DFT results

CdHgSSe (11-20) [R3m, rhombohedral], film 6.4 angstroms in thickness | DFT-LDA | electron affinity 4.48 eV
HfZr3C2Si2 [Pm] | GGA-PBEsol | calculated band gap 0.00 eV
Zr2GeSiO8 [I-4, tetragonal], neutral Ge_{Zr} center (site 2 of 2), periodic cell with 24 atoms | HSE | calculated gap between filled and empty levels 2.918 eV
VWSi4 [Cmmm], (010) surface, 3.9 Å film | MACE-MPA-0 (machine-learned potential) | surface energy 2.13 J/m2
zinc-blende ZnS (1 1 0), film 3.8 angstroms in thickness | GGA-PBE (remark: doubtful: it includes the strain energy of another functional's geometry) | surface energy 0.31 J/m2
InScGaAlO6 [R3] | DFT-LDA | calculated widest gap near the Fermi level 3.034 eV | calculated gap between filled and empty levels 3.034 eV
Al3Ni (1 1 1) [Pm-3m, cubic], film 11.1 angstroms in thickness | GGA-PBEsol (remark: doubtful: it includes the strain energy of another functional's geometry) | surface energy 0.79 J/m2
TaNbCN [R3m], (11-20) surface, 4.7 Å film | GGA-PBE | work function 4.20 eV
2H-SnS2 [P-3m1, trigonal], sheet, layer count 2 | PBEsol+D3(BJ) | hole mass (harmonic mean over directions) 1.426 m_e
KYC4 [C2/m, monoclinic], Hf_{Y} center, 1-in-6 replacement | RPBE (remark: doubtful: it includes the strain energy of another functional's geometry) | substitution energy 1.32 eV
Al7P3Sb2As2 [P1, triclinic] | GFN1-xTB (tight binding) | bulk modulus 70 GPa
Co3AlFe2 [P-3m1, trigonal] | GGA-PBEsol | magnetic moment 1.61 μB/atom
ZnBi2Se4, As_{Se} center (next to 3 Zn) in a sheet, 25% As substitution | GGA-PBEsol (remark: doubtful) | work function 5.48 eV
TaTi (1 1 0) [Pm-3m, cubic], film 9.3 angstroms in thickness | MACE-MPA-0 (machine-learned potential) | surface energy 1.72 J/m2
CaPbB4C4 [I422, tetragonal] | GGA-PBE | electron effective mass 0.29 m_e
fluorite-type BaCl2 (1 1 1), film 16.7 angstroms in thickness | r²SCAN | calculated smallest direct gap 6.088 eV
V2Mo8Ge3Si3 [C2, monoclinic], neutral Vac_{Mo} center (13-fold site), vs. pure elements, 32 atoms/cell | PET-OMat-S (machine-learned potential) | formation energy 1.36 eV
kieserite-type MgH2SeO5, Ga_{Mg} center, 1-in-4 replacement | GGA-PBE | calculated widest gap near the Fermi level 3.009 eV | calculated gap between filled and empty levels 0.000 eV
Sn2S3Se [Cm, monoclinic], sheet, 1-layer | HSE06@PBE (remark: doubtful) | electron affinity 4.90 eV
TiTa4VC4 [C2/m, monoclinic] | GGA-PBEsol | density of states within about 0.4 eV of the Fermi level 0.286 states/eV per atom
CoAg, (11-20) film, around 8 Å in thickness | GGA-PBEsol | lattice constant a 4.479 Å | lattice constant b 4.616 Å | mean distance to the nearest neighbour 2.434 Å | height between the outermost atoms 7.072 Å
Cd2SeTe [P3m1, trigonal], As_{Te} center, 1-in-9 replacement | DFT-LDA | lattice constant a 4.339 Å | lattice constant c 7.188 Å | mean distance from the doped site to its 4 nearest neighbours 2.536 Å | change in volume per atom -1.391 %
Ga2Al2C3 (11-20) [R-3m, rhombohedral], film 6.7 angstroms in thickness | PBE+D3(BJ) | electron affinity 3.59 eV
InGa2Al3Sb6 (10-10) [P31m, trigonal], film 20.0 angstroms in thickness | GGA-PBE | electron affinity 3.98 eV